First-principles data

| Crystal | Space group | Theory | Heat of formation [eV atom⁻¹] |
|---|---|---|---|
| C6H22Cl7N4Rh | C2/c | r2SCAN+rVV10 | -0.5 |
| V3Ir4Al8 | Pm-3m | DFT-r2SCAN | -0.8 |
| Yb2HgO4 | C2/m | DFT-r2SCAN | -2.6 |
| Sc2Fe5ZnB2 | P4/mbm | DFT-r2SCAN | -0.2 |
| Zr6P2O | C2/m | DFT-r2SCAN | -1.4 |
| NH4HPO3F | P-1 | r2SCAN+rVV10 | -1.4 |
| AsOF | P21 | r2SCAN+rVV10 | -1.7 |
| CeIr2B2C | I4/mmm | DFT-r2SCAN | -0.7 |
| YZnGa | Immm | DFT-r2SCAN | -0.6 |
| Sc5CP2 | Pbam | DFT-r2SCAN | -1.1 |
| AgBiPdSe3 | P212121 | r2SCAN+rVV10 | -0.3 |
| Mg3PN | Pm-3m | DFT-r2SCAN | -0.9 |
| Fr3Ca2I7 | I4/mmm | r2SCAN+rVV10 | -1.8 |
| Ba3Au2In9 | Immm | DFT-r2SCAN | -0.5 |
| La2IrZn16 | R3m | DFT-r2SCAN | -0.3 |
| YPtAl | P21/m | DFT-r2SCAN | -1.2 |
| ZrS2Br12 | R-3m | r2SCAN+rVV10 | -0.5 |
| TiFe4Ga | F-43m | DFT-r2SCAN | -0.1 |
| Hf2V3Ga | R-3m | DFT-r2SCAN | -0.2 |
| Cs2RbF3 | Immm | DFT-r2SCAN | -2.9 |
| Fe6Zn2B | Fm-3m | DFT-r2SCAN | 0.0 |
| CsLiAg2Br4 | I222 | r2SCAN+rVV10 | -1.1 |
| Ag3Co(NH3)2(CN)6 | C2/c | r2SCAN+rVV10 | 0.1 |
| Sr7ZrN6 | Pbcn | DFT-r2SCAN | -0.9 |